Computed values

Task: estimate the PET-OMat-S (machine-learned potential) result for RuZn₂Al₆ in P6̄2m.
Answer: lowest optical-branch frequency at the BZ center (negative for an imaginary mode) 69.80 cm⁻¹

Q: What does DFT (PBEsol) give for In₄GaAs₂Bi₃ in R3m?
A: The volume per atom is 32.6 Å^3/atom.